Q: What does ωB97M(2)//PBE0-D3(BJ) give for the gas-phase reaction Pt(CO)3(SMe2) → Pt(CO)3 + Me2S (remark: not checked against measurements)?
A: The bond dissociation enthalpy at 298 K is 48.3 kJ/mol.

Task: estimate the r2SCAN+rVV10 result for a single Ru adatom at a B step (with a triangular microfacet) of Rh(111) (remark: the adatom is metastable, as it's lower once it enters or rearranges the surface; functionals disagree on its spin; the slab's magnetism may be an artefact).
Answer: energy at the step's foot relative to the terrace -0.989 eV

Q: What does GGA-PBEsol give for interstitial C at the (211) twin boundary in θ-CuAl2 (1.36 solute atoms per nm²) (remark: not checked against measurements; may include another fault beside the boundary)?
A: The segregation energy from the same sort of site in bulk CuAl2 (negative if bound) (most stable site) is -0.31 eV.

Q: What does r²SCAN give for an O atom (bonded to 2 In and 1 Ga; 3.47 Å from the defect) at an O vacancy holding one H (charge +1; as H on metal; the missing O was bonded to 3 In; nearest metals In at 2.1 Å, In at 2.2 Å, In at 2.4 Å, In at 3.1 Å and In at 3.2 Å) in amorphous In-Ga-Zn oxide (In:Ga:Zn = 4:2:3) (remark: such values missed their lab check; a learned potential made the glass)?
A: The quadrupole coupling C_Q of ¹⁷O is 4.95 MHz and the field-gradient asymmetry η is 0.38.

Task: estimate the HSE06 on r2SCAN geometries result for an O atom (bonded to 1 In and 3 Zn; 2.78 Å from the defect) at interstitial H (charge +1; as a hydroxyl; nearest metals Zn at 2.4 Å, Zn at 2.5 Å, Ga at 2.6 Å, Zn at 2.7 Å and In at 2.7 Å) in a-In–Ga–Zn–O with cation ratio In:Ga:Zn = 1:3:2 (remark: such values missed their lab check; a learned potential made the glass).
Answer: quadrupole coupling C_Q of ¹⁷O -1.13 MHz

Task: estimate the r²SCAN result for an O atom (bonded to 2 In, 1 Ga and 1 Zn; 3.81 Å from the defect) at interstitial H (charge -1; as a hydroxyl; nearest metals Zn at 2.5 Å, In at 2.6 Å, In at 2.7 Å, In at 3.4 Å and In at 3.6 Å) in amorphous In-Ga-Zn oxide (In:Ga:Zn = 10:1:1) (remark: not checked against measurements; a learned potential made the glass; it may ionize in a larger cell; metals trap two of the electrons, and in HSE06 such forms are almost never as stable as charge +1; includes a lasting rearrangement of the glass; without the cell's charged background, about 0.2 eV higher per unit of positive charge; with the core hole its sign may differ).
Answer: initial-state O 1s binding-energy shift (relative to its element's mean in the defect-free film) 0.35 eV and initial-state O 1s binding-energy shift (relative to the same atom without the defect) 0.10 eV

Q: What does r2SCAN+rVV10 give for a free-standing (100) slab of polar orthorhombic (Pca21) ZrO2 with 6 cation layers (polar axis c, at -1.5% biaxial strain, bare) (remark: not checked against measurements)?
A: The mean cation Bader charge in cation layer 1 (counted from the surface, mean of both faces) is 2.60 e, the mean cation Bader charge in cation layer 2 (counted from the surface, mean of both faces) is 2.67 e and the mean cation Bader charge in cation layer 3 (counted from the surface, mean of both faces) is 2.67 e.

Q: What does r2SCAN+rVV10 give for the etch step (*O)2TiF2 + H2O(g) → (*O)TiF2(OH) + *OH (H2O breaking the Ti-O back bond; once the site has reacted with 1 HF; Ti in place of the reacting Si atom; the site also has a dative bond to *OH) on α-cristobalite SiO2(101) surface with 4.9 single silanols/nm² (1.63 nm² cell) (remark: this method missed its lab check on barriers)?
A: The activation barrier (from the adsorbed state) is 0.94 eV, the transition-state energy (relative to the separated reactants) is 0.16 eV and the reverse barrier is 0.18 eV.